(111)-oriented fcc Ag surface, 4.8 Å thick layer | PBE | density of states N(E) averaged over approximately E_F ± 0.2 eV 0.305 states/eV per atom